First-principles data

r²SCAN run on SiN2 (No. 205) finished: highest phonon frequency = 1019 cm-1, mean phonon frequency = 669 cm-1, Debye temperature of the mean phonon frequency = 1283 K, widest phonon gap = 79 cm-1, zero point energy = 124.4 meV/atom, isochoric specific heat at 298 K = 0.622 J/(g K)
r²SCAN run on BaF4 (No. 11) finished: calculated band gap = 2.10 eV